1. Cu4CdSrO6 (Pmm2, no. 25), +1.2% biaxial strain in the (001) plane: DFT (PBEsol) (remark: without LO-TO splitting) highest zone-center phonon frequency 609 cm-1
2. InPd (P6/mmm, no. 191): r2SCAN meta-GGA (remark: without LO-TO splitting) highest zone-center phonon frequency 226 cm-1